First-principles data

According to LDA, wurtzite AlN co-doped with Ca (8.33% of cation sites) and Ti (8.33% of cation sites) (stress-free, one Al40Ca4Ti4N48 SQS, most favourable unconstrained ferroelectric reversal path identified in a cell of 48 f.u.) (remark: not checked against measurements) has an energy barrier for polarization reversal of 82.9 meV per formula unit.

At the r²SCAN level, interstitial Al in anatase TiO2 in I41/amd shows a dNN(Al–O) at q = +3 of 1.81 angstrom.

According to ωB97X-D3(BJ), gaseous YMe (name: methylyttrium) has a d(Y–C) of 2.260 angstrom.

At the r²SCAN-D4/SMD//B3LYP-D4 level, the aqueous cleavage of the Si-O bond of Si(OSiH3)2(OH)-OSiH3 (a cluster model of SiO2) by water (helped by NH4⁺) (3 extra explicit H2O, [etchant] = 1 M, associative pathway) (remark: this method missed its lab check; the change with temperature is unreliable) shows a log10 of the per-bond transition state theory rate in s⁻¹ at 80 °C in 1 M etchant of -0.6.